We ran DFT (r2SCAN) on HfAlSbO6 (P42nm, No. 102) and found that its shear modulus is 120 GPa and its Young's modulus is 305 GPa.